First-principles data

Formula & Symmetry & System & Method & Remark & Result & measured \\
\hline
CsRbClI & P4mm & -3.6% (001) biaxial strain, out-of-plane dimension fixed & DFT-PBEsol & - & electron effective mass m* 0.37 m_0 & - \\
Au2SnS3 & Cc & - & DFT-PBEsol & doubtful: it includes the strain energy of another functional's geometry & E$_{form}$ -0.13 eV/atom & - \\
SiC & P$\bar{6}$m2 & - & WC & doubtful: it includes the strain energy of another functional's geometry & ΔE (vs. P3m1 phase) 1265 meV per atom & - \\
HfTiO$_{4}$ & P$\bar{4}$m2 & - & revPBE & doubtful & electron effective mass m* 1.17 m_0 & - \\
Ti$_{5}$Nb & Pmmm & biaxially strained by +2.4% in the (010) plane & PET-MAD-S 1.6 (machine-learned potential) & - & cell volume per atom 17.8 Å3/atom & - \\
HfSn2S6 & - & sheet & SevenNet-0 (machine-learned potential) & - & E$_{form}$ -0.79 eV/atom & - \\
C15 MgZn2 & Fd-3m & -2% biaxial strain in the (001) plane & DFT-r2SCAN & - & calculated E$_{gap}$ 0.00 eV & unstrained MgZn2 (P63/mmc): band gap = 0 eV (metallic, no gap) \\
B2 CoFe & Pm$\bar{3}$m & - & DFT-PBEsol & - & single-crystal elastic constant C12 177.1 GPa; single-crystal elastic constant C44 143.3 GPa; maximum atom-resolved spin moment 2.715 μ_B; Poisson's ratio ν$_{H}$ in the Hill approximation 0.301; v$_{L}$ (polycrystal) 6.311 km s⁻¹; polycrystalline transverse sound velocity 3.368 km s⁻¹ & ordered moment = 2.9 μB (for Fe) \\
WAsI & Pm & biaxially strained by -4.5% in the (001) plane & r2SCAN+D3(BJ) & - & average DOS within approximately ±0.4 eV of the Fermi level 0.451 states/eV per atom; E$_{strain}$ 56.85 meV per atom; mean in-plane stress σ$_{∥}$ (positive = tensile) -9.072 GPa & - \\
AgTlZn$_{2}$H$_{6}$ & P4/mmm & at 5 GPa & DFT-r2SCAN & - & average DOS within approximately ±0.2 eV of the Fermi level 0.074 states/eV per atom & - \\
Ta$_{2}$NbVO$_{10}$ & Pm & - & MACE-MPA-0 (machine-learned potential) & - & lowest Γ-point phonon frequency excluding acoustic modes (imaginary reported as negative) -522.1 1/cm & - \\
Ga$_{3}$Sb$_{2}$As & Imm2 & - & MACE-MPA-0 (machine-learned potential) & - & cell volume per atom 27.7 Å3/atom & - \\
Ta$_{5}$P$_{6}$ & P6$_{3}$/mcm & - & SevenNet-0 (machine-learned potential) & - & lowest Γ-point phonon frequency excluding acoustic modes (imaginary reported as negative) -42.34 1/cm & - \\
ScZn$_{2}$Se$_{3}$F & P$\bar{6}$m2 & at 2 GPa & DFT-r2SCAN & - & calculated E$_{gap}$ 1.37 eV & - \\
WRuO4 & Cmmm & +2% biaxial strain in the (010) plane, other dimensions held & DFT-PBEsol & - & average DOS within approximately ±0.2 eV of the Fermi level 0.486 states/eV per atom; E$_{strain}$ 17.75 meV per atom; mean in-plane stress σ$_{∥}$ (positive = tensile) 12.96 GPa & - \\
ZrTiNb4N6 & C2 & +1.6% biaxial strain in the (001) plane & DFT-PBEsol & - & average DOS within approximately ±0.4 eV of the Fermi level 0.419 states/eV per atom; E$_{strain}$ 7.497 meV per atom; mean in-plane stress σ$_{∥}$ (positive = tensile) 6.830 GPa & - \\
Hg$_{3}$STe$_{2}$ & P3m1 & uniaxial [0001] strain of +1.5% & PBE+D3 & - & lowest Γ-point phonon frequency excluding acoustic modes (imaginary reported as negative) 14.51 1/cm & - \\
InAsS$_{4}$ & - & freestanding sheet, both in-plane lattice constants changed by +1% & PBE+D3 & doubtful: the average over energy may be far from the value at the Fermi level itself, and can even change the other way & average DOS within approximately ±0.2 eV of the Fermi level 0.376 states/eV per atom & - \\
Sc$_{4}$InN$_{5}$ & C2/m & +2% (001) biaxial strain, out-of-plane dimension fixed & DFT-r2SCAN & - & mean NN distance 2.252 Å; minimum distance from In to its nearest neighbors 2.330 Å; longest In–neighbour distance in the first coordination sphere 2.366 Å & - \\
B$_{4}$N$_{3}$As & P$\bar{6}$m2 & - & r2SCAN+D3(BJ) & - & E$_{form}$ 0.13 eV/atom & - \\
Zr$_{2}$TiGeO$_{8}$ & Cm & - & rigid-ion Morse (force field) & doubtful: it relaxed to a cell whose proportions differ from the given one's by over 8% & cell volume per atom 12.8 Å3/atom & - \\
Co$_{3}$Cu$_{3}$Al$_{2}$ & R$\bar{3}$m & - & SevenNet-l3i5 (machine-learned potential) & - & E$_{form}$ -0.18 eV/atom & - \\
Al$_{2}$Se$_{2}$Te & R3m & - & DFT (LDA) & - & E$_{form}$ -0.65 eV/atom & - \\
LuPd$_{2}$ & I4/mmm & - & DFT-PBE & doubtful & ⟨v$_{F}$⟩ 3.966 10⁵ m/s & - \\
ZrTi2VS8 & P2/m & - & DFT (LDA) & doubtful: it includes the strain energy of another functional's geometry & E$_{form}$ -1.40 eV/atom & - \\
CuInC2O6 & R-3 & at 4.5 GPa & PET-OMat-S (machine-learned potential) & - & cell volume per atom 10.3 Å3/atom & - \\
Al$_{2}$Ti & Fm$\bar{3}$m & - & PET-OMat-S (machine-learned potential) & - & shear modulus (VRH average) 15.16 GPa; polycrystalline Young's modulus (Hill) 42.58 GPa; single-crystal elastic constant C11 86.86 GPa; single-crystal elastic constant C12 68.37 GPa; single-crystal elastic constant C44 21.11 GPa; Poisson's ratio ν$_{H}$ in the Hill approximation 0.405 & - \\
CeNi$_{5}$ & P6/mmm & 12 GPa, starting space group Cccm (No. 66) & DFT-PBEsol & - & unit-cell edge length a 4.709 Å; lattice parameter c 3.864 Å; mass density 9.702 g/cm³; mean NN distance 2.418 Å; shortest interatomic distance involving Ni 2.354 Å & CeNi5 (CaCu5 type, P6/mmm) at ambient pressure: density = 8.75 g/cm³ (X-ray density from lattice constants); CeNi5 (Zn5Ca type, P6/mmm) at ambient pressure: a = 4.87, c = 4 Å \\
BaZrS$_{2}$ & R$\bar{3}$m & uniaxial [1$\bar{1}$00] strain of +1.5% & SevenNet-l3i5 (machine-learned potential) & - & E$_{strain}$ 0.771 meV per atom; applied uniaxial stress (σ > 0 for tension) 0.700 GPa & - \\
AuInS$_{3}$ & C2/c & - & DFT-PBEsol & - & harmonic average of the effective mass of holes over crystal directions 0.949 m_0 & - \\
Ni$_{2}$CuSn & F$\bar{4}$3m & - & DFT-r2SCAN & - & E$_{form}$ -0.02 eV/atom & - \\
4H-ZnS & P6$_{3}$mc & starting from P63mc structure 1 & DFT-HSE06 & - & calculated min. direct gap 3.441 eV & band gap = 3.85 eV (4H) \\